1. hexagonal CRb (P-62m, #189): DSH theoretical band gap 6.86 eV
2. Mg2SiO4 (Fd-3m): RS-DDH theoretical band gap 8.64 eV [experiment: Mg2SiO4 (forsterite, olivine, Pnma): band gap 8.8 eV (approximate)]
3. NaLi2As (R3m), on the lattice of NaLi2P: M11 theoretical minimum vertical band gap 4.631 eV
4. orthorhombic Ge2NbSi2W (Cmmm, #65): GGA-PBEsol mean density of states in a window of roughly ±0.2 eV centred on E_F 0.270 states/eV per atom, Voigt–Reuss–Hill shear modulus 154.6 GPa, Hill-averaged Young's modulus 365.0 GPa, unscreened plasma energy averaged over polarisation directions 4.186 eV, directionally averaged resistivity–mean free path product 17.61 10⁻¹⁶ Ω m², Poisson's ratio ν_H in the Hill approximation 0.180
5. orthorhombic LaO4W (Cmmm, #65): PET-OMat-S (machine-learned potential) incompressibility 155 GPa
6. orthorhombic HgPb2Sn2Te5 (Imm2, #44): r²SCAN lowest optical phonon frequency at Γ (imaginary shown as negative) -27.60 cm⁻¹
7. trigonal S10Sn3Ti2 (P-3m1, #164): vdW-DF3-opt1 atomic volume 21.1 Å³/atom
8. monoclinic CSi7 (Pm, #6): HSE06 E_f 0.19 eV atom⁻¹
9. tetragonal Au3Zr2 (P4/nmm, #129): r²SCAN (remark: without LO-TO splitting) maximum zone-center phonon frequency (no LO-TO splitting) 218 cm⁻¹
10. Al4PAs2Sb (P-42m), +2.4% uniaxial strain along [110]: PET-OMat-S (machine-learned potential) lattice thermal conductivity (κ_xx + κ_yy + κ_zz)/3 at 300 K 31.35 W/(m K), κ_L (⊥ c, 300 K) 31.21 W/(m K), lattice contribution to the c-axis thermal conductivity at 300 K 31.63 W/(m K), mean κ_lat of the monoisotopic crystal at T = 300 K 31.91 W/(m K)
11. tetragonal InSn3 (I4/mmm, #139): rev-vdW-DF2 E_f -0.01 eV atom⁻¹
12. SnS2 (R-3m), +3% uniaxial strain along [1-100]: optB88-vdW theoretical minimum vertical band gap 1.540 eV [experiment: unstrained SnS2 (CdI2 type, P-3m1): smallest direct gap 2.88 eV (single crystal, forbidden direct transitions, optical absorption)]